Computed values

a free-standing (-111) film of 5 cation layers cut from monoclinic (P21/c) ZrO2, with 1 × (O replaced by 2 F) on each face per 44 Å² cell by r2SCAN+rVV10 (remark: not checked against measurements; the k-mesh can miss a band edge) => ionisation energy I (mean of top and bottom faces) 7.41 eV, depth of the conduction band minimum below the vacuum level, averaged over both faces 3.13 eV, theoretical band gap (counting any surface states) 4.3 eV
free-standing HfO₂ slab (parent phase: polar orthorhombic Pca21, orientation: (101), cation layers: 8), polar axis c, with 5 H2O taken up on each face per 36 Å² cell by r2SCAN+rVV10 (remark: the same calculation in HSE06 missed its lab check; it may have no barrier to the lower form; some molecules are loosely bound and turn easily; sensitive to the arrangement of H; only metastable; the k-mesh can miss a band edge) => bulk-referenced IP on the positive side of the polarization 5.89 eV, IE from the bulk valence band edge (P⁻ face) 8.91 eV
T-phase (P42/nmc) Hf₀.₅Zr₀.₅O₂ (100) film with 4 layers of metal ions and vacuum on both sides, indexed on a 3.6 × 3.6 × 5.2 Å cell, Hf and Zr in alternate planes, bare by r2SCAN+rVV10 (remark: not checked against measurements; the film left that phase as it relaxed, and what it became depends on the search; the k-mesh can miss a band edge) => ionisation energy I (mean of top and bottom faces) 6.10 eV, depth of the conduction band minimum below the vacuum level, averaged over both faces 2.07 eV, theoretical band gap (counting any surface states) 4.0 eV